Computed values

* Al2Se2ClBr (Pmm2), (001) biaxial strain ε_∥ = -1.2%, ordered-cell indexing: HSEsol theoretical width of the largest electronic gap close to E_F 1.820 eV, theoretical energy gap between occupied and unoccupied states 1.820 eV